Calculated properties

| formula | symmetry | system | theory | remark | result |
|---|---|---|---|---|---|
| BaPb3 | R-3m | r2SCAN structure | r²SCAN | - | ballistic conductance per unit area across the (0001) plane 0.490 ×10¹⁵ S/m²; ballistic conductance per unit area across the (10-10) plane 0.264 ×10¹⁵ S/m²; ballistic conductance per unit area across the (11-20) plane 0.260 ×10¹⁵ S/m²; ballistic conductance per unit area across the (10-11) plane 0.273 ×10¹⁵ S/m² |
| CaCo2Si2 | I4/mmm | - | RPBE | not checked against measurements | (ħω_p,a)² 12.4 eV²; squared Drude plasma frequency (ħω_p)² along c 20.8 eV² |
| amorphous SiO2 with 4.1 Si-CH3 per nm² | - | etch step (*O)3Si(CH3) + HF(g) + H2O(g) → (*O)2SiF(CH3) + *OH + H2O(g) (HF breaking the Si-O back bond, with H2O as the proton's relay), at the Si that starts bonded to O at 1.62, O at 1.64, O at 1.67 and C at 1.85 Å, whose 1.62 Å bond breaks, 1.45 nm² cell | r2SCAN+rVV10 | one patch of a glass that a learned potential made; one site of one small amorphous model | vibrational zero-point correction to ΔE‡ with respect to the pre-reaction adsorption complex -0.04 eV; zero-point vibrational energy (ZPVE) contribution to the transition state energy relative to isolated reactants 0.13 eV; ΔZPE for co-adsorption of both molecules prior to reaction 0.17 eV |
| bare alpha-Al2O3 (0001) | - | P atom (bonded to 3 O of the surface) of reacted PCl3 (split into P (on O) and 3 × Cl (on Al)), adsorbate coverage of 0.73 per nm² | PBEsol ΔSCF on r2SCAN+rVV10 geometries | not checked against measurements; other products may be lower | P 2p3/2 CLS relative to P coordinated to 3 Cl in an isolated PCl3 molecule -1.64 eV |
| rutile tin dioxide | P42/mnm | Sn vacancy defect, charge -3, spin 1/2, about C1 symmetry, nucleus: Sn with 6 O at 2.06 to 2.07 Å, 3.56 Å from the atom with the most spin | r2SCAN on HSE06 geometries | - | ∫(ρ↑ − ρ↓) dV over the atom's Voronoi cell -0.001 electrons |
| gas-phase dissociative electron attachment e⁻ + TaCpCl4 → TaCpCl3 + Cl⁻ | - | - | r2SCAN-D4//ωB97X-D3(BJ) | not checked against measurements | thermochemical reaction threshold ΔE(0 K) -0.17 eV |
| gas-phase reaction e + NbFCl4 → NbCl4 + F⁺ + 2e | - | - | B2GP-PLYP-D3(BJ)//ωB97X-D3(BJ) | not checked against measurements | thermochemical reaction threshold ΔE(0 K) 21.95 eV |
| a 3-atom Ag cluster on monolayer h-BN | - | lowest form found, unreacted with the surface | rev-vdW-DF2 | the same calculation in r2SCAN+rVV10 missed its lab check | island binding energy per atom with respect to well-separated adatoms (> 0 if bound) 0.90 eV; binding energy of one atom to the rest of the adsorbed cluster, relative to an isolated adatom (positive if bound) 0.86 eV; energy per atom relative to the bulk metal 1.68 eV; cluster binding energy per atom with respect to atoms in vacuum (> 0 if bound) 1.09 eV |
| gas-phase reaction [Al(iPr)3]2 → 2 Al(iPr)3 | - | - | a collision-limit estimate on PBE0-D3(BJ) | not checked against measurements | maximum possible log10 k∞ at 200 °C, k∞ in s⁻¹ 12.9 |
| 4H-SiC | P63mc | Si on C's site, 4H polytype, charge +1, nearly C3v symmetry, local vibrational mode: the only one, in a phonon gap | r²SCAN | may depend on the cell's size and k-points | KE(defect Si)/KE(mode) 0.45; modal kinetic energy fraction (one Si at 2.15 Å from the defect Si) 0.23; modal kinetic energy fraction (one Si at 2.16 Å from the defect Si) 0.16; tilt of the defect Si atom's oscillation direction away from the c-axis 25 ° |
| monoclinic hafnium oxide | P21/c | Zr atom occupying a Hf lattice site, neutral defects, 1 × 10²⁰ cm⁻³, directionally averaged | HSE06 (partly with r2SCAN force constants) + T-matrix and Boltzmann transport | the same calculation in r2SCAN missed its lab check; the host's anharmonic force constants fit less well than usual | reduction in lattice thermal conductivity at 300 K 3.3 %; additional thermal resistivity at 300 K 2.6 m K/kW |
| MgO (100) surface, no adsorbates | - | top Mg atom (originally bonded to 5 O) carrying 2 Cl and 2 PMe3 (the surface has 2 H on its O atoms), 1.41 nm² supercell | r2SCAN+rVV10 | a state may be metastable | q_Bader(Mg) 1.71 e; net Bader charge of all ligands -1.81 e; outward displacement of the Mg atom 2.15 angstrom; shortest bond distance from the Mg atom to the surface 1.93 angstrom; number of remaining Mg–surface bonds 1 |